Simulation summary

Crystal, Space group, System, Functional, Remark, Result
monoclinic zirconia, -, "carbon substitutional on oxygen, on the O site with 4 Zr neighbours at a mean 2.21 Å, net spin 1 μB at charge +1 and 0 μB at charge 0, in a metastable form at charge +1", HISS, one charge is never the lowest (negative U); such values missed their lab check, "PL FWHM (0 K, electron capture, initial charge +1) 0.55 eV"
wurtzite aluminum nitride, "P6_3mc, no. 186", "aluminum-on-nitrogen antisite, net spin 3 μB at charge +1 and 2 μB at charge 0", r²SCAN, such values missed their lab check, FWHM at 0 K of the luminescence from hole capture by a centre of charge 0 0.48 eV
sapphire (alumina), -, "calcium substitutional on aluminum adjacent to a zirconium substitutional on aluminum, charge +2, spin 1, about C1 symmetry, nucleus: Zr with 6 O at 2.00 to 2.10 Å, part of the defect, 5.35 Å from the atom with the most spin", PBEsol on HSE06 geometries, -, ⁹¹Zr quadrupole coupling constant C_Q -26.8 MHz; local spin population from Voronoi analysis -0.001 electrons
free-standing (001) slab of tetragonal (P42/nmc) Hf0.5Zr0.5O2 with 6 cation layers, -, "indexed on a 3.6 × 3.6 × 5.2 Å cell, Hf and Zr in alternate planes, with 1 × (O replaced by 2 Cl) on each face per 26 Å² cell", r²SCAN+rVV10, the same calculation in HSE06 missed its lab check; it may have no barrier to the lower form; only metastable; the k-mesh can miss a band edge, ionisation energy I from bulk E_v (mean of top and bottom faces) 9.28 eV
alpha-gallium nitride, -, "iron substitutional on gallium adjacent to the nitrogen self-interstitial, charge +2, spin 2, about C1 symmetry, nucleus: Fe with 5 N at 1.93 to 2.04 Å, part of the defect and with the most spin", HSE06, "transition-metal guests' couplings missed their lab check; may be spin-contaminated; the orbital term is left out, and may be large", A_iso(⁵⁷Fe) -11.2 MHz; iron-57 axial hyperfine constant (A∥ − A_iso)/2 2.06 MHz
Al2SbAs, "P-4m2, no. 115", "chromium substitutional on aluminum, an ordered alloy", HSE06, "spin-orbit coupling matters here, and is left out; less sure for a partly filled d or f shell; this method missed its lab check", trap level E_t − E_v (−1/0) 0.79 eV; trap depth E_c − E_t (−1/0) 0.55 eV
amorphous In-Ga oxide (In:Ga = 1:1), -, "O atom (bonded to 2 In and 1 Ga; 2.60 Å from the defect) at interstitial H (charge -1; as H on metal; nearest metals Ga at 1.5 Å, In at 2.3 Å, Ga at 3.2 Å, In at 3.3 Å and Ga at 3.3 Å)", r²SCAN, "not checked against measurements; a learned potential made the glass; usually not the lowest form at this charge; without the cell's charged background, about 0.2 eV higher per unit of positive charge; with the core hole its sign may differ", initial-state contribution to the O 1s binding energy shift from the average over O atoms in the defect-free film -0.01 eV; defect-induced initial-state shift in the O 1s binding energy of the same atom -0.02 eV
a-Ga-Zn-O (cation ratio Ga:Zn = 5:1), -, "O atom (neighbours Ga at 1.80 Å (which has 4 O), Ga at 1.92 Å (6 O), Zn at 1.95 Å (4 O)), defect-free, quenched sample 7, 1 eV broadening, energy scale calibrated to ZnO's measured peak", r²SCAN with half a core hole, not checked against measurements; a learned potential made the glass, O K-edge absorption cross section at the 1st of 2 peaks 0.85 Mb; peak absorption cross section at the oxygen K edge (2nd peak out of 2) 1.27 Mb
(101)-oriented alpha-cristobalite SiO2 with 4.9 Q3 Si-OH surface sites per nm², -, "band of the O-H stretch of hydrogen-bonded OH bonded to Si (one mode per cell) at the reacting site after the step O-SiMe3* + HfCl4 → O-HfCl3* + SiMe3Cl (earlier: SiMe3(NMe2) binds at O-H and loses NMe2 as HNMe2), 1.6 nm² cell", rev-vdW-DF2, the product may have lower forms, mean internuclear distance r of the bonds taking part in the stretch 0.981 Å
wet-etch step in which HF and H3O⁺ in water jointly break the Ge-Si bond of the SiGe cluster model GeH(OH)2-SiH3, -, "3 further explicit waters, etchant at 1 mol/L, its parts already together, an alternative to the lowest path found, associative path", ωB97M-V/C-PCM//B3LYP-D4, this method missed its lab check; ωB97M-V's barriers for Ge and SiGe are far above those from measured etch rates, ΔG‡ at 25 °C (maximum rise in G from the reactants or any prior minimum) 185.4 kJ/mol
"amorphous multicomponent oxide with In, Ga and Zn cations in a mole ratio of 1:3:2", -, "Ga atom (bonded to 4 O; 3.30 Å from the defect) at an O vacancy (charge +2; the missing O was bonded to 3 Ga; nearest metals Ga at 1.9 Å, Ga at 2.1 Å, Ga at 2.4 Å, Ga at 3.3 Å and Ga at 3.3 Å)", r²SCAN, "not checked against measurements; a learned potential made the glass; includes a lasting rearrangement of the glass; without the cell's charged background, about 0.2 eV higher per unit of positive charge; with the core hole its sign may differ", initial-state contribution to the Ga 1s binding energy shift from the average over Ga atoms in the defect-free film 0.40 eV; defect-induced initial-state shift in the Ga 1s binding energy of the same atom 0.14 eV
the gas-phase dissociation SnMe3(NMe2) → SnMe2(NMe2) + CH3, -, -, CCSD(T)//ωB97X-D3(BJ), not checked against measurements, bond dissociation energy D_0 2.84 eV
a-In-Ga-O (cation ratio In:Ga = 1:2), -, "Ga atom (bonded to 4 O at 1.82 to 1.86 Å), defect-free, quenched sample 5", LAK on r²SCAN geometries, such values missed their lab check; a learned potential made the glass, nuclear quadrupole coupling constant C_Q of ⁷¹Ga -15.0 MHz
the reaction NiCl2* → NiCl* + Cl* on Al/Ni-terminated NiAl(110) precovered with 7.5 CH3 per nm², -, 0.94 nm² cell, rev-vdW-DF2, "this method missed its lab check on clean surfaces' barriers; the layer has a lower arrangement that the search missed; the saddle has no imaginary mode on a rigid slab; the layer rearranges into a higher form than its reference, and a lower one may exist; the barrier may be too low, as DFT didn't follow the whole path", "transition-state energy referenced to the vapour-phase reactant -1.89 eV; ΔE_a,app (covered − clean), with gas-phase reference states 0.98 eV"
adlayer of CuCp on Al/Cu-terminated θ-CuAl2(101), -, 1.41 nm² cell, rev-vdW-DF2, not checked against measurements; at best metastable in rev-vdW-DF2; lies above a mixture of thinner and denser layers in rev-vdW-DF2, "mean formation energy per adsorbate at 2.1 per nm², against Cu(s), CH4(g) and H2(g) 5.31 eV"
protonolysis channel of the gas-phase ZrCl4 + HN(CH3)2 reaction leading to Zr(N(CH3)2)Cl3 + HCl, -, -, PBE0-D3(BJ)//ωB97X-D3(BJ), the same calculation in ωB97M-V missed its lab check on transition metals' reaction enthalpies, ΔH of reaction at 298 K 58.0 kJ/mol
bare (111)-oriented palladium surface, -, "N atom (in NH2; bonded to 2 H, and to 2 Pd of the surface; one of 2 alike) of the adsorbed product of the step N2H4 → NH2* + NH2* (N2H4 dissociates at its N-N bond), coverage 0.95 per nm²", r²SCAN ΔSCF on r²SCAN+rVV10 geometries, not checked against measurements; the product may have lower forms, "N 1s binding energy shift with respect to N bound to 2 H and another N in gaseous N2H4 (adsorbate-free surface's work function added) -2.91 eV; N 1s core-level shift in the initial-state approximation (referenced to N bonded to 2 H and N in gas-phase N2H4, with the pre-adsorption work function added) 1.76 eV; final-state term of the N 1s CLS (ref. N bound to 2 H and N in N2H4 gas, adsorbate-free surface WF added) -4.67 eV"
interstitially incorporated O close to where the SiO2 film meets the 4H-SiC(1-100) substrate, -, "0.1 Å into the amorphous SiO2 from interface 2, bonded to 3 Si at charge +2, bonded to 2 Si at charge -2", HSE06, one site in one model; one charge is only metastable; its rebonding leaves an atom further out short of a bond; this method missed its lab check, "E(0/-1) − E_V in terms of the 4H-SiC valence band edge 3.42 eV; 0/-1 ionization level below the CBM of 4H-SiC -0.28 eV; thermodynamic charge-state transition energy (0/-1) measured from the valence band top of amorphous SiO2 5.91 eV; E_C − E_t (0/-1, a-SiO2) 1.56 eV"
bixbyite yttrium oxide, -, "nickel substitutional on yttrium, charge 0, spin 1/2, on the Y site with 6 O at a mean 2.28 Å, about Ci symmetry, nucleus: O with 1 Ni at 2.00 Å and 3 Y at 2.32 to 2.37 Å, 2.0 Å from the atom with the most spin, mean of 2 alike", HSE06, -, ¹⁷O A-tensor eigenvalue of smallest magnitude -11.2 MHz; ¹⁷O HFC principal value A_ii (second largest in magnitude) -11.6 MHz; ¹⁷O principal hyperfine coupling constant (largest in magnitude) 14.7 MHz; core-polarization contribution to the ¹⁷O isotropic hyperfine coupling constant -8.89 MHz
dissociation of adsorbed SiH4 to adsorbed SiH3 and H on Ir(111) with 1.9 preadsorbed acetylacetonate ligands per nm², -, "1.61 nm² cell, acac: acetylacetonate", optB88-vdW//rev-vdW-DF2, "the same calculation in rev-vdW-DF2 missed its lab check on clean surfaces' barriers; a bond is so stretched that an adsorbate may be little more than its pieces; the path may rise further; only an estimate, as no saddle converged", transition-state energy relative to the separately adsorbed products 2.21 eV
diffusion of the pair of substitutional Mn and a vacancy on Al sites along the Σ3 (112)[1-10] symmetric tilt grain boundary in L12 Al3Sc, -, -, r²SCAN, not checked against measurements, segregation energy relative to the same defect in bulk Al3Sc (negative = favourable) -0.57 eV
2H-MoTe2, P63/mmc, Co on Mo's site, HSE06, this charge state isn't settled, "nearest-neighbour distance d_NN of Co (neighbour: Te), charge +1 2.60 Å; Co dopant offset from the lattice site at q = +1 0.16 Å; nearest-neighbour distance d_NN of Co (neighbour: Te), charge 0 2.60 Å; Co dopant offset from the lattice site at q = 0 0.06 Å; nearest-neighbour distance d_NN of Co (neighbour: Te), charge -1 2.61 Å; Co dopant offset from the lattice site at q = -1 0.04 Å"
neutral Zr–O bond hydrolysis in Zr(OH)3–OZr(OH)3 (ZrO2 cluster model) in water, -, "1 further explicit water, in pure water, hydrolysis", ωB97M-V/C-PCM//B3LYP-D4, "this method missed its lab check; the change with temperature is unreliable; the metal has fewer neighbors than in many solids, so may react far more easily than its film; the metal may hold too few waters; ωB97M-V's barriers on metals are below measured ones; forms with a further bridge, which can be much lower, were left out", log10 of the per-bond transition state theory rate in s⁻¹ at 80 °C in pure H2O 4.8; log10 of the per-bond transition state theory rate in s⁻¹ at 160 °C in pure H2O 6.4
"Cd-substituted InAlP2 (P-4m2, 6.25% of In atoms replaced, dopant density 6.8×10²⁰ cm⁻³)", -, "ordered alloy, periodic array of neutral dopants, at the undoped r2SCAN lattice, no spin-orbit coupling", TASK on r²SCAN geometries, not checked against measurements, free holes per dopant 1
CHCHCCHCHCHO* dissociation to CHCHCCHCHCO* + H* at the (100) surface of rhodium, -, -, rev-vdW-DF2, this method missed its lab check, activation barrier relative to the adsorbed reactant 0.22 eV
4H-silicon carbide, -, "aluminum substitutional on silicon adjacent to a vacancy on the silicon sublattice, on the hexagonal site of Si and the quasi-cubic site of Si, net spin 1 μB at charge 0 and 2 μB at charge -1, in a metastable form at charge 0", DD-r²SCAN + one-dimensional multiphonon theory with HSE06 coupling, "the same atoms are lower as another defect; may be a broken-symmetry spin state; the spin is unsure; the pair isn't bound at some charges; other routes probably dominate; such values missed their lab check badly, and real capture can be far faster", "direct multiphonon-emission cross section for valence-band hole capture at 300 K, q = -1 1.1e-15 cm²"
titanium carbide (TiC), "Fm-3m, no. 225", "nitrogen at an interstitial site, another low site, N takes a site of C and pushes that atom out, N next to 6 Ti and 1 C, host C displaced off the lattice sites, 0.17 Å from the nearest ideal C site", r²SCAN, -, N Bader charge -1.64 e; QTAIM atomic basin volume of N 11.2 Å3
"hydroxylated wurtzite ZnO(10-10) bearing terminal OH, bridging OH and H2O at 3.0, 3.0 and 3.0 per nm² respectively", -, "C atom (in C8H25HfN4; bonded to 3 H and N; one of 8 alike) of reacted Hf(NMe2)4 (turned into C8H25HfN4 (with H from the slab, on O)), coverage 0.75 per nm²", r²SCAN on r²SCAN+rVV10 geometries, other products may be lower, "ground-state Bader charge of C 0.42 e; Bader atomic charge q(C) in the core-hole final state, hole charge counted -0.73 e; increase in the adsorbate's Bader electron population with the core hole (an overestimate of the charge transfer) 0.11; range of initial-state C 1s core-level shifts among like atoms (max − min) 0.54 eV"
hafnium oxide (HfO2), "Pca2_1, no. 29", "fluorine substitutional on oxygen adjacent to a titanium substitutional on hafnium, charge +2, spin 1/2, on the O site with 3 Hf at a mean 2.10 Å, about C1 symmetry, nucleus: Ti with 6 O at 1.88 to 2.10 Å and 1 F at 2.47 Å, part of the defect, 2.1 Å from the atom with the most spin", HSE06, the electron may be partly the host's own, local spin population from Voronoi analysis -0.040 electrons; PAW-sphere s spin population of the atom -0.002 electrons; atomic p spin population ρ_p (PAW sphere) -0.003 electrons; N_d↑ − N_d↓ in the atom's PAW sphere -0.038 electrons
"a single Mn adatom on bare Si(100), with buckled dimers (p(2×2))", -, -, PBEsol, "the same calculation in r2SCAN+rVV10 missed its lab check on barriers; the adatom is metastable, as it's lower once it enters or rearranges the surface; it may sink or react before it hops; probably depends on the cell's size; assumes that the spin changes freely along the path; functionals disagree on its spin", minimum activation energy for surface diffusion by hopping 0.788 eV; adatom migration barrier for hopping in the second most favourable direction 0.842 eV
clean InAs(110), -, "reaction PH3(g) → PH2* + H* (dissociative adsorption; PH2 goes to the In atom and H to the As atom) at two bonded surface atoms (bare In and bare As), 1.57 nm² cell", transition-state theory on r²SCAN+rVV10, this method missed its lab check on barriers, "log10 of the rate in s⁻¹ per unoccupied site for gas-phase reactant at 1 Torr crossing the barrier at 400 °C -2.4; log10 of the rate in s⁻¹ per unoccupied site for gas-phase reactant at 1 Torr crossing the barrier at 550 °C -1.4; log10 of the rate in s⁻¹ per unoccupied site for gas-phase reactant at 1 Torr crossing the barrier at 700 °C -0.7; base-10 logarithm of the rate constant (s⁻¹) at 400 °C, with the adsorbed state as the initial state 2.6; base-10 logarithm of the rate constant (s⁻¹) at 550 °C, with the adsorbed state as the initial state 4.4; base-10 logarithm of the rate constant (s⁻¹) at 700 °C, with the adsorbed state as the initial state 5.6"
β polymorph of Si3N4 with 6.0 NH2 and 6.0 NH per nm² on its (0001) facet, -, "one impact of a neutral 50 eV Ar atom, incident along the normal, on a line that passes 1.55 Å from H 0.1 Å above the top and 0.40 Å from H 0.8 Å below the top, slab at 0 K, depths below the host's highest atom, negative above it", r²SCAN molecular dynamics, "one trajectory, not a mean", projectile d_NN (t = 0.8 fs) 2.99 Å; projectile d_NN (t = 5 fs) 2.46 Å; projectile d_NN (t = 9.2 fs) 2.02 Å; projectile d_NN (t = 13.4 fs) 1.67 Å; projectile d_NN (t = 17.7 fs) 1.49 Å; projectile d_NN (t = 20.3 fs) 1.55 Å